First-principles data

[WC] WGe₂ [I4/mmm, tetragonal]: computed band gap = 0.00 eV
[DFT (PBEsol)] CoMn [P-6m2, hexagonal]: E_form = -0.03 eV per atom
[DFT-LDA] AgYTe2 [I-42d]: V/N = 34.1 Å^3/atom
[PBE+D3(BJ)] InS, 2D sheet, two layers, turned 180°, S over S: a = 3.872 Å, mean distance to the closest neighbouring atom = 2.537 Å, thickness between the outermost atoms = 14.00 Å, center-to-center interlayer distance = 8.803 Å
[PBE+D3(BJ)] ZrSSe, 2D sheet, two layers, turned 180°, Se over S (remark: doubtful): CBM depth below vacuum = 5.24 eV
[PET-MAD-S 1.6+D3(BJ) (machine-learned potential)] GaSe, sheet, two layers, turned 180°, Se over a hollow: bilayer binding energy = 0.292 J m-2
[MS2] KTlPb₂I₆ [Amm2, orthorhombic], 1 + 1 superlattice (remark: doubtful: it includes the strain energy of another functional's geometry): E_form = -0.92 eV per atom
[DFT (PBEsol)] Pt₂NiPdGe₄ [Pm, monoclinic], 2 + 2 superlattice (remark: doubtful: differences from other cells or methods may come from unequal k-meshes, smearings or other settings): average DOS within approximately ±0.4 eV of the Fermi level = 0.320 states/eV per atom